formula, symmetry, case, theory, remark, result
Cr2FeGa, F-43m, -, PET-OMat-S (machine-learned potential), without LO-TO splitting, highest zone-center phonon frequency 278 cm-1
In5PRu6, Immm, -, SG4, -, calculated band gap 0.0 eV
FGeO3PbTl, P-6m2, at a pressure of 5 GPa, DFT-HSE06, -, volume 18 Å³/atom
BiCoTi6, Pm-3, at a pressure of 6 GPa, DFT-PBEsol, -, volume 15 Å³/atom